DFT results

| Formula | Space group | Case | Functional | Volume change (at 1.4% shear strain) [%] | Volume change (at 3.5% shear strain) [%] | Volume change (at 7% shear strain) [%] | Volume change (at 10.5% shear strain) [%] | Volume change (at 14% shear strain) [%] | Volume change (at 17.5% shear strain) [%] |
|---|---|---|---|---|---|---|---|---|---|
| elemental silicon | Fd3̄m, cubic | pure shear stress on the (001) plane in the [110] direction | DFT (r2SCAN) | 0.0 | 0.0 | 0.0 | 0.0 | 0.0 | -0.3 |